HSE06 on r²SCAN geometries gives a Zn atom (bonded to 4 O; 3.31 Å from the defect) at an O vacancy (charge 0; the missing O was bonded to 1 In, 2 Ga and 1 Zn; nearest metals In at 1.6 Å, Ga at 1.6 Å, Ga at 2.7 Å, Zn at 3.1 Å and Ga at 3.2 Å) in In-Ga-Zn oxide (amorphous, 3:2:1 metal atomic ratio) (remark: such values missed their lab check; a learned potential made the glass; the structure isn't a minimum in HSE06) a ⁶⁷Zn quadrupolar coupling constant C_Q of 26.3 MHz.

r2SCAN gives a Zn atom (bonded to 4 O; to 5 O without the defect; 3.69 Å from the defect) at interstitial H (charge -1; as H on metal; nearest metals Zn at 1.6 Å, Zn at 1.7 Å, In at 3.0 Å, Zn at 3.0 Å and In at 3.1 Å) in amorphous In-Zn mixed oxide with a molar In-to-Zn ratio of 1:3 (remark: such values missed their lab check; a learned potential made the glass; the structure isn't a minimum in HSE06; usually not the lowest form at this charge) a ⁶⁷Zn quadrupolar coupling constant C_Q of 31.8 MHz and a quadrupolar asymmetry of 0.48.